HSE06 hybrid DFT run on triclinic ordered AgBS1.5Se0.5 in P1, triclinic, P1 order with 42% unlike pairs finished: heat of formation = -0.27 eV atom⁻¹
r2SCAN meta-GGA run on rhombohedral ordered Mg0.25Zn0.75S0.75Te0.25 in R3m, rhombohedral finished: heat of formation = -0.90 eV atom⁻¹
r2SCAN meta-GGA run on rhombohedral ZrTa2CrC4 in R3m, rhombohedral finished: heat of formation = -0.61 eV atom⁻¹
DFT-LDA run on SrCuO6I in P-31c (remark: doubtful: it includes the strain energy of another functional's geometry) finished: heat of formation = -1.19 eV atom⁻¹
RPA@PBEsol run on tetragonal VMnAl2 in P4/mmm, tetragonal (remark: doubtful: it includes the strain energy of another functional's geometry) finished: heat of formation = -0.23 eV atom⁻¹
DFT (PBEsol) run on tetragonal Y2BiN2 in I4/mmm, tetragonal finished: heat of formation = -0.87 eV atom⁻¹
MS0 run on In2Al3N3P2 in R3m finished: heat of formation = -0.42 eV atom⁻¹
r2SCAN meta-GGA run on Mg2Al2FeS6 in C2/m finished: heat of formation = -1.20 eV atom⁻¹
r2SCAN meta-GGA run on triclinic Mo2OsTe4 in P-1, triclinic finished: heat of formation = -0.30 eV atom⁻¹
HSE06 hybrid DFT run on LiGaSnSe4 in I-4 finished: heat of formation = -0.76 eV atom⁻¹
PET-OMat-S (machine-learned potential) run on orthorhombic ordered Mg0.75Hg0.25Te0.25Se0.75 in Imm2, orthorhombic finished: heat of formation = -0.90 eV atom⁻¹
DFT-LDA run on orthorhombic C2H3N5O2 in P212121, orthorhombic finished: heat of formation = -0.27 eV atom⁻¹
revTPSS run on orthorhombic Cr3Fe5 in Cmmm, orthorhombic (remark: doubtful) finished: heat of formation = 0.13 eV atom⁻¹
SOGGA run on cubic Mo3As in Pm-3n, cubic finished: heat of formation = -0.10 eV atom⁻¹
r2SCAN meta-GGA run on tetragonal Sr2IrPtSi2 in P-4m2, tetragonal finished: heat of formation = -0.81 eV atom⁻¹
r²SCAN+SOC run on Sc6Bi2SbS3 in C2/m (remark: doubtful: it includes the strain energy of another functional's geometry) finished: heat of formation = -1.47 eV atom⁻¹
DFT (PBEsol) run on tetragonal MgRhCo2C in P4/mmm, tetragonal finished: heat of formation = -0.16 eV atom⁻¹
vdW-DF3-opt1 run on monoclinic ordered Ge0.5Si2Sn0.5C2 in Cm, monoclinic (remark: doubtful: it includes the strain energy of another functional's geometry) finished: heat of formation = 0.19 eV atom⁻¹
r²SCAN+D3(BJ) run on monoclinic PtSeS in Pm, monoclinic, Pm order with 46% unlike pairs finished: heat of formation = -0.46 eV atom⁻¹
HSE06 hybrid DFT run on monoclinic Mg2Nb2O7 in C2/m, monoclinic (remark: doubtful: it includes the strain energy of another functional's geometry) finished: heat of formation = -2.86 eV atom⁻¹
r2SCAN meta-GGA run on orthorhombic MnFe4Pt3Co4 in Pmmm, orthorhombic finished: heat of formation = -0.21 eV atom⁻¹
DFT (PBEsol) run on hexagonal FeCo3 in P63/mmc, hexagonal finished: heat of formation = 0.05 eV atom⁻¹
DFT (PBEsol) run on trigonal NaLi2IrH6 in P-3m1, trigonal finished: heat of formation = -0.46 eV atom⁻¹
HSE06 hybrid DFT run on Fe7Co2Al3 in C2/m (remark: doubtful: it includes the strain energy of another functional's geometry) finished: heat of formation = -0.16 eV atom⁻¹